[PBEsol] ScAgTe2O8 (Cmmm): atomic volume = 13 Å3/atom
[PBEsol] RbTl2TaSe4 (I-42m, no. 121): atomic volume = 31 Å3/atom